Computed values

crystal & space group & system & method & remark & result \\
\hline
magnesium niobium sulfide (MgNb$_{2}$S$_{4}$) & Pnnm, No. 58 & - & r2SCAN shifted to the HSE06 gap & - & direct-transition absorption coefficient α(589 nm) 20 per μm \\
YBa$_{2}$GeS$_{5}$ & Cmc2$_{1}$, No. 36 & free carriers (electrons) & r2SCAN + spin-orbit coupling & The undoped crystal's own electrons and holes change the coefficient by 10 μV/K or more up to 10²¹ per cm³ at 300 K, up to 10²¹ at 600 K and up to 10²¹ at 900 K, and the second set's often at heavier doping and lower temperature too. Those values, of which some even have their sign reversed, hang on the overlap, and on giving electrons and holes the same relaxation time. r2SCAN can close a real gap & Seebeck coefficient at room temperature and a carrier concentration of 1e+18 cm⁻³ 0 μV K⁻¹; Seebeck coefficient at room temperature and a carrier concentration of 1e+19 cm⁻³ 0 μV K⁻¹; Seebeck coefficient at room temperature and a carrier concentration of 1e+20 cm⁻³ 0 μV K⁻¹ \\
La3AuIn3 & C2/m & 197Au Mössbauer spectrum & r²SCAN & - & quadrupole splitting (QS) at the Au site 1.92 mm/s; electric field gradient V$_{zz}$ at Au 17.9 ×10²¹ V/m²; gold electric field gradient (EFG) asymmetry parameter 0.19 \\
NASICON NaSn$_{2}$P$_{3}$O$_{12}$ & R$\bar{3}$c, No. 167 & Cl$_\text{O}$, 36f (0.02, 0.19, 0.91), growth conditions giving the lowest defect formation energy & r2SCAN with HSE06 band edges & - & energy of formation for net charge +1 with the electron chemical potential at the VBM -1.24 eV \\
MnNaSeS & Pmmn, No. 59 & - & r2SCAN + spin-orbit coupling & - & m$_{L}$(Mn) with the spin axis along [0.08 1 0] 0.009 Bohr magnetons; orbital moment of Mn for c-axis magnetisation 0.012 Bohr magnetons \\
amorphous Sb17Se68S15 & - & - & r2SCAN with HSE06's shift & - & theoretical E$_{g}$ (Tauc) 1.620 eV; index of refraction at 1550 nm 2.710 \\
MnP2S8 & P-1 & - & r2SCAN+rVV10 shifted to the HSE06 gap & - & theoretical absorption threshold measured from the band-gap energy 0.04 eV; absorption threshold for vertical transitions at α = 10 μm⁻¹ 1.82 eV; direct-transition absorption coefficient α(589 nm) 18 per μm; ideal solar cell efficiency for a 0.5 μm thick absorber with direct absorption only 31.5 % \\
LaY2Co6 & P6/mmm & - & r2SCAN + spin-orbit coupling & - & magnetocrystalline anisotropy coefficient -0.67 MJ/m³; magnetic anisotropy energy (MAE) -0.11 meV per magnetic atom \\
MgTa$_{2}$O$_{6}$ (magnesium tantalate) & Pmn2$_{1}$, No. 31 & - & r²SCAN & - & effective mass of the electron polaron 1.6 m0 \\
TaRhAuZn intermetallic & P4mm, No. 99 & - & r²SCAN & - & electric field gradient V$_{zz}$ at Au -8.57 ×10²¹ V/m²; gold electric field gradient (EFG) asymmetry parameter 0.00; magnitude of C$_{Q}$(Au) 113 MHz; Au NQR frequency ν$_{NQR}$ (highest line) 56.7 MHz \\
CdC$_{6}$O$_{4}$Cl$_{2}$·3H$_{2}$O & C2/c, No. 15 & - & r2SCAN + spin-orbit coupling & The undoped crystal's own electrons and holes change the coefficient by 10 μV/K or more up to 10¹⁸ per cm³ at 900 K, and the second set's often at heavier doping and lower temperature too. Those values hang on the gap, and on giving electrons and holes the same relaxation time. r2SCAN usually makes a gap too narrow. HSE06 gives these bands a gap of 2.11 eV; The holes are so heavy that they may hop rather than move in bands, which the calculation assumes & thermopower of the undoped material at 600 K assuming DOS-proportional scattering 414 μV K⁻¹ \\
CoPd4Pt3 & C2/m & - & r2SCAN + spin-orbit coupling & - & magnetocrystalline anisotropy coefficient 3.54 MJ/m³; magnetic anisotropy energy (MAE) 2.6 meV per magnetic atom; magnetocrystalline anisotropy field μ₀H_A 20 T; κ (magnetic hardness) 4.74; theoretical maximum energy product 39 kJ/m³ \\
Cr2Ni9Sn & P4/mmm & - & r2SCAN + spin-orbit coupling & - & orbital moment of Cr for c-axis magnetisation 0.007 Bohr magnetons; orbital magnetic moment of chromium with spins along the a axis 0.005 Bohr magnetons \\
BaIr$_{2}$Sn$_{2}$ intermetallic & I4/mmm, No. 139 & - & r²SCAN & - & magnitude of C$_{Q}$(Ir) 81.7 MHz; Ir NQR frequency ν$_{NQR}$ (highest line) 40.8 MHz \\
yttrium zinc germanide (Y$_{4}$ZnGe$_{3}$) & Pmm2, No. 25 & - & r²SCAN & - & worst-axis resistivity scaling figure of merit ρ$_{0}$ × λ 238 ×10⁻¹⁶ Ω m² \\
Ba$_{5}$Si$_{2}$N$_{6}$ & P2$_{1}$2$_{1}$2$_{1}$, No. 19 & H$_\text{i}$, chemical potential limit: equilibrium with host decomposition phases & r2SCAN with HSE06 band edges & further charges may be stable & formation energy (E$_{F}$ = E$_{g}$/2) 0.41 eV \\